DFT results

crystal & space group & system & lab value & theory & ionization energy [eV] \\
\hline
GeSi₂ & C2/m, monoclinic & (001) surface plane, H-capped slab of thickness 4.5 Å & - & DFT (PBE) & 5.05 \\
GaIn₂PAs₂ & P3m1, trigonal & (11-20) surface plane, film 4.2 angstroms in thickness & - & DFT (PBEsol) & 5.31 \\
alpha-trimagnesium dibismuthide & P-3m1, trigonal & (11-20) surface plane, film 9.4 angstroms in thickness & - & revPBE+D3(BJ) & 3.76 \\
wurtzite gallium mononitride & - & (10-10) surface plane, film 5.5 angstroms in thickness & GaN (P63mc): ionisation energy 7.5 eV (p-type; sum of electron affinity and band gap) & PBEsol+D3 & 5.99 \\